{"formula": "Li8TaNb7O24", "sg": "R3", "case": "neutral V_Ta, Ta-rich", "xc": "r²SCAN", "formation energy before geometry optimization [eV]": 20.39, "net moment change [μB]": 1}
{"formula": "LaCoC2", "sg": "Cc", "case": "neutral V_C, site 4a at 0.48 0.08 0.92, C-rich", "xc": "r²SCAN", "formation energy before geometry optimization [eV]": 2.40, "net moment change [μB]": 0.0}
{"formula": "Nd2GeO5", "sg": "P21/c", "case": "neutral V_Nd, site 4e at 0.03 0.13 0.23, Nd-rich", "xc": "r²SCAN", "formation energy before geometry optimization [eV]": 15.28, "change in net magnetisation with 4f moments omitted [μB]": 1}
{"formula": "ZnGaAlO4", "sg": "Imma", "case": "neutral V_Al, Al-rich", "xc": "r²SCAN", "formation energy before geometry optimization [eV]": 13.94, "net moment change [μB]": 3}
{"formula": "gamma-MoC", "case": "neutral V_Mo, Mo-rich", "xc": "r²SCAN", "formation energy before geometry optimization [eV]": 6.93, "net moment change [μB]": 0.0}
{"formula": "SrPdIn4", "sg": "Cmcm", "case": "neutral V_Sr, Sr-rich", "xc": "r²SCAN", "formation energy before geometry optimization [eV]": 2.93, "net moment change [μB]": 0.0}
{"formula": "CaAl2C2", "sg": "P-3m1", "case": "neutral V_Al, Al-rich", "xc": "r²SCAN", "formation energy before geometry optimization [eV]": 6.07}
{"formula": "Ta6S", "sg": "C2/c", "case": "neutral S vacancy, S-rich", "xc": "r²SCAN", "formation energy before geometry optimization [eV]": 3.95, "net moment change [μB]": 0.0}
{"formula": "Hf3ZrO8", "sg": "P1", "case": "neutral V_O, site 1a at 0.81 0.25 0.7, O-rich", "xc": "r²SCAN", "formation energy before geometry optimization [eV]": 6.59, "net moment change [μB]": 0.0}
{"formula": "CuZn2GaTe4", "sg": "I-42m", "case": "neutral V_Te, Te-rich", "xc": "r²SCAN+rVV10", "formation energy before geometry optimization [eV]": 4.05, "net moment change [μB]": 0.0}
{"formula": "weberite-type Ag2MgInF7", "case": "neutral V_Ag, site 4c at 0.25 0.25 0.25, Ag-rich", "xc": "r²SCAN", "formation energy before geometry optimization [eV]": 1.43, "net moment change [μB]": 1}
{"formula": "TaVO5", "sg": "Pnma", "case": "neutral v_V, V-rich", "xc": "r²SCAN", "formation energy before geometry optimization [eV]": 17.81, "net moment change [μB]": 1}
{"formula": "Ta6C3N", "sg": "R3", "case": "neutral V_Ta, site 9b at 0.01 0.67 0.17, Ta-rich", "xc": "r²SCAN", "formation energy before geometry optimization [eV]": 4.24, "net moment change [μB]": 0.0}
{"formula": "cubic perovskite ScRh3B", "case": "neutral V_Rh, Rh-rich", "xc": "r²SCAN", "formation energy before geometry optimization [eV]": 2.20, "net moment change [μB]": 0.0}
{"formula": "V2CP MAX phase", "case": "neutral v_V, V-rich", "xc": "r²SCAN", "formation energy before geometry optimization [eV]": 3.92, "net moment change [μB]": 0.0}
{"formula": "YSi2", "sg": "P6/mmm", "case": "neutral Si vacancy, Si-rich", "xc": "r²SCAN", "formation energy before geometry optimization [eV]": -0.43}
{"formula": "Ru7IrO16", "sg": "Immm", "case": "neutral V_O, site 8l at 0 0.19 0.37, O-rich", "xc": "r²SCAN", "formation energy before geometry optimization [eV]": 4.14, "net moment change [μB]": -0.1}
{"formula": "wurtzite AlSb", "sg": "P63mc", "case": "neutral Al vacancy, Al-rich", "xc": "r²SCAN+rVV10", "formation energy before geometry optimization [eV]": 3.15}
{"formula": "half-Heusler NbIrSn", "case": "neutral V_Ir, Ir-rich", "xc": "r²SCAN", "formation energy before geometry optimization [eV]": 4.80}
{"formula": "Rh2(SO4)3", "sg": "R-3", "case": "neutral V_S, S-rich", "xc": "r²SCAN", "formation energy before geometry optimization [eV]": 11.27, "net moment change [μB]": 0.0}
{"formula": "La3Cu3Bi4", "sg": "I-43d", "case": "neutral V_La, La-rich", "xc": "r²SCAN+rVV10", "formation energy before geometry optimization [eV]": 5.01}
{"formula": "Cu3Ga3Te4Se2", "sg": "C2", "case": "neutral V_Se, site 2a at 0 0.25 0, Se-rich", "xc": "r²SCAN+rVV10", "formation energy before geometry optimization [eV]": 3.94, "net moment change [μB]": 0.0}
{"formula": "gamma-Cu3Sn", "sg": "Fm-3m", "case": "neutral V_Sn, Sn-rich", "xc": "r²SCAN", "remark": "Another defect let the crystal relax to a form that is 14 meV per atom lower, so the crystal is unstable at 0 K, and these numbers are for the undistorted form", "formation energy before geometry optimization [eV]": 1.60, "net moment change [μB]": 0.0}
{"formula": "αII-VO(PO4)", "case": "neutral v_O, site 2c at 0.25 0.25 0.67, O-rich", "xc": "r²SCAN+rVV10", "formation energy before geometry optimization [eV]": 3.64, "net moment change [μB]": 2}